First-principles data

An unsupported nanowire of diameter 0.44 nm with its axis along [10-10], made of Al3Pt2 [P-3m1, #164] (7 atoms per repeat, as Al4Pt3) was studied in PBEsol on rescaled r²SCAN geometries (remark: partly reconstructed from the ideal cut), where its calculated bandgap equals 0.10 eV.

An ordered alloy with S on 1 of 16 Ge sites in Ge [Fd-3m] (neutral Ge15S cell of symmetry R3m, in tension along [111], other stresses relaxed) was studied in HSE06 on r²SCAN geometries (remark: on a coarse k-mesh that may miss the band edges), where its band gap at the r2SCAN peak stress (highest occupied to lowest unoccupied level, zero if the solute adds carriers) equals 0.00 eV.

Within r2SCAN meta-GGA, ScN [Fm-3m, #225] (in tension along [100], other stresses relaxed) (remark: on a k-mesh that may miss the band edges; past the first instability in r2SCAN) is found to have a calculated E_gap (tensile strain = 5%) of 0.30 eV, a calculated E_gap (tensile strain = 7.5%) of 0.31 eV, a calculated E_gap (tensile strain = 10%) of 0.34 eV, a calculated E_gap (tensile strain = 12.5%) of 0.37 eV, a calculated E_gap (tensile strain = 15%) of 0.41 eV and a calculated E_gap (tensile strain = 17.5%) of 0.45 eV.

SiC [P6_3mc, #186] (wurtzite structure, in tension along [2-1-10], other stresses relaxed) was studied in HSE06 on r²SCAN geometries (remark: on a coarse k-mesh that may miss the band edges), where its band-gap energy at the highest point of the r2SCAN stress–strain curve equals 0.00 eV.

Within r2SCAN meta-GGA, GeTe [R3m, #160] (polar rhombohedral structure, in shear on (01-1-1) along [10-11], other stresses relaxed) (remark: on a k-mesh that may miss the band edges) is found to have a calculated band-gap energy under 0% shear deformation of 0.59 eV, a calculated band-gap energy under 1.4% shear deformation of 0.56 eV, a calculated band-gap energy under 2.4% shear deformation of 0.55 eV, a calculated band-gap energy under 3% shear deformation of 0.54 eV, a calculated band-gap energy under 3.5% shear deformation of 0.54 eV and a calculated band-gap energy under 3.9% shear deformation of 0.54 eV.

MgF2 [P4_2/mnm, #136] (rutile-type structure, in shear on (010) along [001], other stresses relaxed) was studied in r2SCAN meta-GGA (remark: on a k-mesh that may miss the band edges), where its calculated band-gap energy under 0% shear deformation equals 8.10 eV, its calculated band-gap energy under 1.4% shear deformation equals 8.10 eV, its calculated band-gap energy under 3.5% shear deformation equals 8.09 eV, its calculated band-gap energy under 7% shear deformation equals 8.04 eV, its calculated band-gap energy under 10.5% shear deformation equals 7.96 eV and its calculated band-gap energy under 14% shear deformation equals 7.87 eV.

AlAs [F-43m, #216] (in biaxial tension in (110), equal strains in the plane, free along its normal) was studied in r2SCAN meta-GGA (remark: on a k-mesh that may miss the band edges), where its calculated band gap at 22% biaxial strain equals 0.00 eV.

Within r2SCAN meta-GGA, cleavage fracture on (100) planes in HfO2 [P4_2/nmc, #137] (tetragonal structure, cut between atomic planes 1.79 Å apart, with Hf and O outermost on both sides) (remark: on a k-mesh that may miss the band edges) is found to have a calculated bandgap at a rigid opening displacement of 1.4 Å of 3.48 eV, a calculated bandgap at a rigid opening displacement of 1.9 Å of 2.71 eV, a calculated bandgap at a rigid opening displacement of 2.6 Å of 2.18 eV and a calculated bandgap at a rigid opening displacement of 3.6 Å of 2.00 eV.

Within r2SCAN meta-GGA, CdS [F-43m, #216] (in shear on (111) along [1-10], other stresses relaxed) (remark: on a k-mesh that may miss the band edges) is found to have a calculated band-gap energy under 17.5% shear deformation of 1.28 eV, a calculated band-gap energy under 21% shear deformation of 1.25 eV, a calculated band-gap energy under 24.5% shear deformation of 1.23 eV, a calculated band-gap energy under 28% shear deformation of 1.21 eV, a calculated band-gap energy under 31.5% shear deformation of 1.19 eV and a calculated band-gap energy under 35% shear deformation of 1.19 eV.

An ordered substitutional alloy with Si occupying 1/8 of the As sites in GaAs [F-43m, #216] (neutral Ga8As7Si cell of symmetry F-43m, in shear on (111) along [11-2], other stresses relaxed) was studied in r2SCAN meta-GGA (remark: on a coarse k-mesh that may miss the band edges), where its band gap at the r2SCAN peak stress (highest occupied to lowest unoccupied level, zero if the solute adds carriers) equals 0.00 eV.

Cleavage on the (101) plane of SiO2 [P41212] (α-cristobalite structure, cut between atomic planes 0.43 Å apart, with O outermost on both sides) was studied in r2SCAN meta-GGA (remark: on a k-mesh that may miss the band edges), where its calculated bandgap at a rigid opening displacement of 0.15 Å equals 6.28 eV, its calculated bandgap at a rigid opening displacement of 0.3 Å equals 6.02 eV, its calculated bandgap at a rigid opening displacement of 0.45 Å equals 5.51 eV, its calculated bandgap at a rigid opening displacement of 0.6 Å equals 4.74 eV, its calculated bandgap at a rigid opening displacement of 0.8 Å equals 3.59 eV and its calculated bandgap at a rigid opening displacement of 1.05 Å equals 2.33 eV.

Within r2SCAN meta-GGA, ZrO2 [P4_2/nmc, #137] (tetragonal structure, in tension along [110], other stresses relaxed) (remark: on a k-mesh that may miss the band edges) is found to have a calculated E_gap (tensile strain = 0%) of 4.59 eV, a calculated E_gap (tensile strain = 1%) of 4.50 eV and a calculated E_gap (tensile strain = 2.5%) of 4.35 eV.

An ordered alloy with Y on 1 of 4 Al sites in AlN [P63mc] (wurtzite structure, neutral Al3YN4 cell of symmetry P3m1, Y fills whole (0001) planes, in shear on (10-10) along [-12-10], other stresses relaxed) was studied in r2SCAN meta-GGA (remark: the cell distorts with no load, and only one orientation of that was followed; a plane has slipped, so the cell is no longer wurtzite; on a coarse k-mesh that may miss the band edges), where its band gap at the r2SCAN peak stress (highest occupied to lowest unoccupied level, zero if the solute adds carriers) equals 2.30 eV.

WS2 [P6_3/mmc, #194] (2H polytype, in shear on (10-10) along [-12-10], other stresses relaxed) was studied in HSE06 on r²SCAN+rVV10 geometries (remark: past the first instability in r2SCAN+rVV10; on a coarse k-mesh that may miss the band edges), where its band gap at the r2SCAN+rVV10 ideal strength equals 1.31 eV.

Within r2SCAN meta-GGA, NaCl [Fm-3m, #225] (in shear on (001) along [110], other stresses relaxed) (remark: on a k-mesh that may miss the band edges) is found to have a calculated band-gap energy under 0% shear deformation of 6.02 eV, a calculated band-gap energy under 1.4% shear deformation of 5.99 eV, a calculated band-gap energy under 3.5% shear deformation of 5.94 eV, a calculated band-gap energy under 7% shear deformation of 5.85 eV, a calculated band-gap energy under 10.5% shear deformation of 5.75 eV and a calculated band-gap energy under 14% shear deformation of 5.64 eV.

Within r2SCAN meta-GGA, cleavage fracture on a (10-10) plane decorated with Sc_Ga substitutional defects in GaN [P6_3mc, #186] (wurtzite structure, 1.51 Sc per nm² or 1 per 4 primitive cells of the plane, neutral cell, cut between atomic planes 1.84 Å apart, with Ga and N outermost on both sides) (remark: on a k-mesh that may miss the band edges) is found to have a calculated bandgap at a rigid opening displacement of 0.25 Å of 2.20 eV, a calculated bandgap at a rigid opening displacement of 0.45 Å of 2.00 eV, a calculated bandgap at a rigid opening displacement of 0.65 Å of 1.78 eV, a calculated bandgap at a rigid opening displacement of 0.9 Å of 1.51 eV, a calculated bandgap at a rigid opening displacement of 1.4 Å of 1.09 eV and a calculated bandgap at a rigid opening displacement of 2.2 Å of 0.78 eV.

Within HSE06 on r²SCAN geometries, GaSb [F-43m, #216] (in biaxial tension in (111), equal strains in the plane, free along its normal) (remark: on a coarse k-mesh that may miss the band edges) is found to have a band-gap energy at the highest point of the r2SCAN stress–strain curve of 0.00 eV.